PBEsol run on SrKBr3 (No. 63), (100) facet, 8.8 Å film finished: conduction band minimum below the vacuum level = 2.59 eV
HSE06 run on Hf2N (No. 164), (10-10) facet, 16.7 Å film (remark: doubtful: it includes the strain energy of another functional's geometry) finished: specific surface energy = 2.77 J/m2
WC run on Ni2Ru4Sc3Hf3 (No. 139) finished: near-Fermi-level density of states (DOS, window half-width ≈ 0.4 eV) = 0.474 states/eV per atom
r2SCAN run on Sn2Au2CuAg (No. 12), point defect Cd(Ag), 1 in 6 finished: near-Fermi-level density of states (DOS, window half-width ≈ 0.4 eV) = 0.306 states/eV per atom
r2SCAN run on ZnPt7Si2 (No. 139), (100) facet, 7.9 Å film finished: nearest-neighbor distance averaged over all atoms = 2.471 angstrom, geometric slab thickness excluding atomic radii = 5.977 angstrom, minimum interatomic distance = 2.349 angstrom
r2SCAN run on WIrO6 (Fm-3m), Mo substituting for W, 1 in 4 (remark: doubtful: the cells may be in different spin or electronic states, so their differences needn't come from the stated change) finished: energy of substitution = 0.55 eV
r2SCAN+rVV10 run on CoZrC (No. 189), (10-10) facet, 5.1 Å film finished: magnetic moment = 0.32 Bohr magnetons per atom
HSE06 run on AlAu4Mg2Sr (No. 166), (10-10) facet, 5.2 Å film finished: computed energy band gap = 0.00 eV
TM run on Al5Co2Ti (No. 139), point defect Ni(Co), 1 in 8 finished: near-Fermi-level density of states (DOS, window half-width ≈ 0.4 eV) = 0.462 states/eV per atom
HSE06 run on Sr2Ba2P2O (No. 139), (100) facet, 12.1 Å film (remark: doubtful: it includes the strain energy of another functional's geometry) finished: specific surface energy = 0.80 J/m2
r2SCAN run on InIrO4 (No. 14) finished: near-Fermi-level density of states (DOS, window half-width ≈ 0.4 eV) = 0.510 states/eV per atom
HSE06 run on Cu10ZrSr (No. 47), point defect v(Cu)^× (site 2 of 5), 24-atom cell, from the pure elements (remark: doubtful: it includes the strain energy of another functional's geometry) finished: ΔEf = 0.87 eV